Simulation summary

amorphous La0.64Al0.24Hf0.06Sc0.06O1.53 was studied in r2SCAN with HSE06's shift (remark: a learned potential made the glass), where its calculated optical band gap (Tauc) equals 5.30 eV and its refractive index n at λ = 633 nm equals 2.001.
Within r2SCAN+rVV10, amorphous Hf58Ta30Si12 oxide (remark: a learned potential made the glass) is found to have a mass density (ρ) of 7.922 g/cm^3, an E-modulus of 117 GPa, a mean cationic coordination number ⟨CN⟩ of 5.83, an average nearest-neighbor bond length of 2.024 Å and a formation energy per atom of -3.39 eV/atom.
amorphous In0.95Si0.05O1.525 was studied in r2SCAN+rVV10 (remark: a learned potential made the glass), where its mass density (ρ) equals 6.649 g/cm^3, its E-modulus equals 111 GPa, its mean cationic coordination number ⟨CN⟩ equals 5.55, its average nearest-neighbor bond length equals 2.143 Å and its formation energy per atom equals -1.85 eV/atom.
amorphous Pb0.5Ti0.5O1.5 was studied in r2SCAN+rVV10 (remark: a learned potential made the glass), where its mass density (ρ) equals 6.462 g/cm^3, its E-modulus equals 51.1 GPa, its mean cationic coordination number ⟨CN⟩ equals 5.18, its average nearest-neighbor bond length equals 2.194 Å and its formation energy per atom equals -2.49 eV/atom.
amorphous Ta0.87Sc0.13O2.37 was studied in r2SCAN+rVV10 (remark: a learned potential made the glass), where its mass density (ρ) equals 7.138 g/cm^3, its E-modulus equals 95.1 GPa, its mean cationic coordination number ⟨CN⟩ equals 5.72, its average nearest-neighbor bond length equals 1.985 Å and its formation energy per atom equals -3.10 eV/atom.
Within r2SCAN, amorphous In0.51Si0.28Ga0.21O1.64 (remark: a learned potential made the glass) is found to have a low-frequency dielectric constant of 10.9.
amorphous Ta0.53Hf0.25Al0.22O2.155 was studied in r2SCAN (remark: a learned potential made the glass), where its low-frequency dielectric constant equals 14.4.
Within r2SCAN+rVV10, amorphous In0.57Hf0.25Zn0.18O1.535 (remark: a learned potential made the glass) is found to have a mass density (ρ) of 7.377 g/cm^3, an E-modulus of 108 GPa, a mean cationic coordination number ⟨CN⟩ of 5.51, an average nearest-neighbor bond length of 2.120 Å and a formation energy per atom of -2.30 eV/atom.
amorphous Hf0.89Ta0.11O2.055 was studied in r2SCAN+rVV10 (remark: a learned potential made the glass), where its mass density (ρ) equals 9.351 g/cm^3, its E-modulus equals 143 GPa, its mean cationic coordination number ⟨CN⟩ equals 6.41, its average nearest-neighbor bond length equals 2.097 Å and its formation energy per atom equals -3.64 eV/atom.
Within r2SCAN with HSE06's shift, amorphous Ge50S39Si11 (remark: a learned potential made the glass) is found to have a refractive index n at λ = 1550 nm of 3.367.
Within r2SCAN+rVV10, amorphous Si39C33H28 at 1.916 g/cm³ (remark: a learned potential made the glass) is found to have an E-modulus of 102 GPa, an average nearest-neighbor bond length of 1.914 Å, a formation energy per atom of 0.0861 eV/atom and a pressure (p) of -3.2 GPa.
amorphous Zn0.53Sn0.26In0.21O1.365 was studied in r2SCAN (remark: a learned potential made the glass), where its low-frequency dielectric constant equals 14.6.
amorphous Sn0.51Ga0.39Zn0.1O1.705 was studied in r2SCAN with HSE06's shift (remark: a learned potential made the glass), where its refractive index n at λ = 633 nm equals 1.997.
amorphous Ge13Sb9Se7Te71 was studied in r2SCAN+rVV10 (remark: a learned potential made the glass), where its mass density (ρ) equals 5.481 g/cm^3, its E-modulus equals 19.1 GPa, its average CN equals 2.46, its average nearest-neighbor bond length equals 2.730 Å and its formation energy per atom equals 0.0393 eV/atom.
Within r2SCAN with HSE06's shift, amorphous Ta0.92Si0.08O2.46 (remark: a learned potential made the glass) is found to have a calculated optical band gap (Tauc) of 4.75 eV and a refractive index n at λ = 633 nm of 2.048.
Within r2SCAN+rVV10, amorphous B0.68Ge0.16Si0.16O1.66 (remark: a learned potential made the glass) is found to have a mass density (ρ) of 2.341 g/cm^3, an E-modulus of 35.2 GPa, a mean cationic coordination number ⟨CN⟩ of 3.32, an average nearest-neighbor bond length of 1.490 Å and a formation energy per atom of -2.45 eV/atom.
Within r2SCAN with HSE06's shift, amorphous Zn65Al35 oxide (remark: a learned potential made the glass) is found to have a refractive index n at λ = 633 nm of 1.826.
amorphous Cu8Si31Zr61 was studied in r2SCAN (remark: a learned potential made the glass), where its mass density (ρ) equals 5.965 g/cm^3, its average CN equals 11.9, its average nearest-neighbor bond length equals 3.030 Å and its formation energy per atom equals -0.511 eV/atom.
amorphous Si0.68Ca0.26B0.06OxNy (N/(N+O) = 0.45) was studied in r2SCAN with HSE06's shift (remark: a learned potential made the glass), where its calculated optical band gap (Tauc) equals 5.32 eV and its refractive index n at λ = 633 nm equals 1.780.
Within r2SCAN with HSE06's shift, amorphous Hf0.76Ti0.24O2 (remark: a learned potential made the glass) is found to have a calculated optical band gap (Tauc) of 4.33 eV and a refractive index n at λ = 633 nm of 2.163.
Within r2SCAN, amorphous As22Ge29S22Se27 (remark: a learned potential made the glass) is found to have a low-frequency dielectric constant of 11.7.
amorphous Ge10S85Si5 was studied in r2SCAN with HSE06's shift (remark: a learned potential made the glass), where its refractive index n at λ = 1550 nm equals 2.029.
amorphous Y0.64Hf0.36O1.68 was studied in r2SCAN (remark: a learned potential made the glass), where its low-frequency dielectric constant equals 17.9.
Within r2SCAN with HSE06's shift, amorphous In7Sb55Se8Te30 (remark: a learned potential made the glass; this method failed a lab check: Tauc gap, between like materials) is found to have a calculated optical band gap (Tauc) of 0.306 eV.
Within r2SCAN with HSE06's shift, amorphous Si27Ta27Zr24Ti22 oxide (remark: a learned potential made the glass) is found to have a calculated optical band gap (Tauc) of 4.48 eV and a refractive index n at λ = 633 nm of 1.984.
Within r2SCAN, amorphous Al0.51Ca0.27Ba0.22OxNy (N/(N+O) = 0.5) (remark: a learned potential made the glass) is found to have a low-frequency dielectric constant of 13.7.
Within r2SCAN, amorphous Ta41Si36Hf23 oxide (remark: a learned potential made the glass) is found to have a low-frequency dielectric constant of 10.2.
amorphous Mg0.5Al0.45Si0.05O1.275 was studied in r2SCAN (remark: a learned potential made the glass), where its calculated E_g including tail states equals 3.75 eV.
amorphous Ge13Sb15Se24Te48 was studied in r2SCAN with HSE06's shift (remark: a learned potential made the glass), where its refractive index n at λ = 1550 nm equals 3.880.
Within r2SCAN with HSE06's shift, amorphous Si0.7Al0.3OxNy (N/(N+O) = 0.3) (remark: a learned potential made the glass) is found to have a calculated optical band gap (Tauc) of 5.60 eV and a refractive index n at λ = 633 nm of 1.701.
amorphous Zn58Ge19In13Ga10 oxide was studied in r2SCAN with HSE06's shift (remark: a learned potential made the glass), where its refractive index n at λ = 633 nm equals 1.976.
amorphous Hf0.54Si0.31La0.15O1.925 was studied in r2SCAN+rVV10 (remark: a learned potential made the glass), where its mass density (ρ) equals 6.717 g/cm^3, its E-modulus equals 107 GPa, its mean cationic coordination number ⟨CN⟩ equals 5.67, its average nearest-neighbor bond length equals 2.073 Å and its formation energy per atom equals -3.50 eV/atom.